We ran binary-encounter-Bethe (BEB) theory on Hartree-Fock orbitals with an ωB97M-V threshold on gaseous GaH2I (name: dihydridoiodogallium) (remark: not checked against measurements) and found that its total electron-impact ionization cross section at 70 eV is 9.05 Å², its total electron-impact ionization cross section at 100 eV is 8.39 Å², its total electron-impact ionization cross section at 200 eV is 6.33 Å², its total electron-impact ionization cross section at 500 eV is 3.70 Å² and its total electron-impact ionization cross section at 1000 eV is 2.28 Å². We ran HSE06 ΔSCF on r²SCAN+rVV10 geometries on a C atom (in a molecule with no bond to the surface; bonded to 3 H and C; 0.5 Å below the adsorbate-free surface's top heavy atom) of intact adsorbed GaEt3 on non-crystalline SiO2 carrying 4.1 OH per nm² of surface (coverage 0.69 × 10¹⁴ cm⁻²) (remark: its lab check passed, but had no case like this; one small patch, and a learned potential made the glass; the surface is metastable, as it has a lower form) and found that its core-level C 1s binding energy (from the vacuum level of the adsorbate-free surface, calibrated to one measured line) is 289.89 eV. When the transition-state structure for vapor-phase formation of Si(OCH3)2(CH2CH2CH3)(OSiH2OSiH2OH) and CH3OH from Si(OCH3)3(CH2CH2CH3) and HOSiH2OSiH2OH (singlet path; path: proton relay through the neighboring OH; second reactant: a molecular model of a pair of neighbouring silanols; surface modeled: silica) is calculated with ωB97X-D3(BJ), the magnitude of the imaginary frequency is 1018 cm-1 and the total Hirshfeld charge on the first reactant's atoms is 0.12 e. When an O atom (bonded to 4 In; 2.73 Å from the defect) at interstitial H (charge -1; as a hydroxyl; nearest metals Zn at 2.4 Å, Ga at 2.5 Å, In at 2.6 Å, In at 2.7 Å and In at 2.8 Å) in non-crystalline In–Ga–Zn oxide with [In]:[Ga]:[Zn] = 5:1:3 is calculated with LAK on r²SCAN geometries (remark: such values missed their lab check; a learned potential made the glass; metals trap two of the electrons, and in HSE06 such forms are almost never as stable as charge +1), the quadrupole coupling C_Q of ¹⁷O is -2.17 MHz. We ran rev-vdW-DF2//r²SCAN+rVV10 on the reaction Hf(NMe2)4 → Hf(NMe2)3* + NMe2* (Hf(NMe2)4 = tetrakis(dimethylamido)hafnium) on clean TiN(100) surface (surface cell area 1.16 nm²) (remark: r2SCAN+rVV10 missed its lab check on barriers; crowded by its periodic images) and found that its activation barrier (from the adsorbed state) is 1.23 eV and its transition-state energy (relative to the separated reactants) is -1.29 eV. When an O atom (bonded to 2 In and 1 Ga; 2.78 Å from the defect) at interstitial H (charge -1; as H on metal; nearest metals In at 1.9 Å, In at 2.0 Å, In at 3.6 Å, In at 3.7 Å and In at 3.7 Å) in low-density amorphous InGaZnO4 (5.53 g/cm³) is calculated with r2SCAN (remark: not checked against measurements; a learned potential made the glass; usually not the lowest form at this charge; without the cell's charged background, about 0.2 eV higher per unit of positive charge; with the core hole its sign may differ), the initial-state O 1s binding-energy shift (relative to its element's mean in the defect-free film) is -0.59 eV and the initial-state O 1s binding-energy shift (relative to the same atom without the defect) is -0.31 eV. We ran PBEsol on an aluminum vacancy in Zr-Al compound ZrAl in Cmcm (remark: the same calculation in r2SCAN missed its lab check on diffusion in compounds) and found that its effective formation energy (stoichiometric crystal at 300 °C) is 2.18 eV. We ran rev-vdW-DF2 on Sb-substituted Pd(111) (one host atom replaced in the top layer) (remark: this method missed its lab check on pure metals) and found that its substitution energy (Sb taken from gaseous SbH3 minus 3/2 H2, Pd returned to solid Pd) is -4.05 eV and its segregation energy (from the like site 4.5 Å deep, negative if this site is favored) is -0.63 eV. When SiCl4 adsorbed on the (110) facet of tetragonal-phase MoSi2 terminated by molybdenum and silicon is calculated with rev-vdW-DF2, the zero-point energy change on adsorption is -0.02 eV, the net Bader charge on the adsorbate is -0.94 e, the work function change on adsorption (one adsorbate per 1.25 nm²) is 0.62 eV and the highest harmonic wavenumber of the adsorbate is 513 cm-1. When the gas-phase ion-pair formation e⁻ + AlH3(NCMe) → AlH2(NCMe)⁺ + H⁻ + e⁻ (NCMe: acetonitrile) is calculated with B2GP-PLYP-D3(BJ)//ωB97X-D3(BJ) (remark: not checked against measurements), the thermochemical threshold energy at 0 K is 8.21 eV. We ran HSE06 on an O vacancy in amorphous Ga-Zn oxide (Ga:Zn = 2:1) (168-atom sample no. 1) (remark: a learned potential made the glass; not checked against measurements; the RPA puts such levels lower in energy) and found that its transition level below conduction band (+2/0, between each charge's most stable site) is 0.18 eV. We ran harmonic transition-state theory on optB88-vdW//rev-vdW-DF2 on CH2NH_ads → CH2_ads + NH_ads on Mo2N(001) (β phase, Mo/N surface termination) (remark: the same calculation in rev-vdW-DF2 missed its lab check on barriers) and found that its log10 of the forward rate constant in s⁻¹ (200 °C) is -2.7, its log10 of the forward rate constant in s⁻¹ (300 °C) is 0.2, its log10 of the forward rate constant in s⁻¹ (400 °C) is 2.2, its log10 of the backward rate constant in s⁻¹ (300 °C, per site at unit coverages) is -3.9 and its log10 of the reaction probability per collision from the gas (300 °C) is 0.0. When the Σ3 (112)[1-10] symmetric tilt grain boundary in diamond-cubic Ge is calculated with r2SCAN (remark: not checked against measurements), the grain boundary energy is 0.376 J/m² and the excess volume per area is 0.42 Å. When the aqueous reaction of [B(OH)2F-F]⁻ with H3O⁺ that splits the B-F bond by acid hydrolysis (3 more waters included explicitly, 1 mol dm⁻³ etchant, proceeds dissociatively) is calculated with ωB97M-V/SMD//B3LYP-D4 (remark: this method missed its lab check; the change with temperature is unreliable), the Gibbs energy barrier at 80 °C (largest rise from the reactants or any minimum reached first) is 56.8 kJ/mol, the log10 of the Eyring rate per bond in s⁻¹ (80 °C, 1 mol/L of etchant) is 4.5, the Gibbs energy barrier at 160 °C (largest rise from the reactants or any minimum reached first) is 72.3 kJ/mol and the log10 of the Eyring rate per bond in s⁻¹ (160 °C, 1 mol/L of etchant) is 4.2. When the bond-breaking step that turns adsorbed AlClF2 into adsorbed AlClF plus fluorine adatom on Al/Ni-terminated NiAl(110) is calculated with r²SCAN+rVV10//rev-vdW-DF2 (remark: the same calculation in rev-vdW-DF2 missed its lab check), the activation barrier from the adsorbed reactant is 0.92 eV and the energy of the transition state relative to the gas-phase reactant is -1.27 eV. We ran r²SCAN+rVV10 on the reaction SiH3Cl(g) → SiH2Cl* + H* (dissociative adsorption) at the two atoms of one dimer (bare Si and bare Si) on adsorbate-free Si(001)-(2×1) (2.36 nm² supercell) (remark: not checked against measurements) and found that its adsorption energy before reaction (negative if bound) is -0.48 eV and its reaction energy (from the separated reactants to the product) is -2.35 eV.